Task: estimate the ωB97X-D3(BJ) result for the gas-phase abstraction ScCl3 + SiH3 → ScCl2 + SiH3Cl.
Answer: Hirshfeld atomic charge of scandium in product 1 0.66 e, Si–Cl internuclear separation for the new bond in the second-listed product 2.05 Å, Mayer's bond order for the new silicon-chlorine bond in the second-listed product 1.13 and Si Hirshfeld charge (product 2) 0.34 e